crystal & functional & remark & result \\
\hline
amorphous Tb0.8La0.2O1.5/GaN interface & dielectric-dependent PBE0 & a learned potential made the glass; 4f levels left out & calculated electronic band gap of the insulating layer 5.330 eV \\
film of crystalline NbAlN2 on amorphous Al2O3, with 7 interfacial O atoms per nm² & r²SCAN & a learned potential made the glass; this method failed its lab check & effective work function (EWF) 5.037 eV \\
cubic ZrW2(100) on top of orthorhombic Sb2S3(100) & r2SCAN+rVV10 with HSE06 band edges & this method failed a lab check: a barrier's change between two metals on one substrate & n-SBH 0.79 eV; p-SBH 1.00 eV \\
Al3Zr on amorphous HfO2 & r²SCAN & a learned potential made the glass; this method failed a lab check: effective work function on HfO₂ & effective work function (EWF) 3.451 eV \\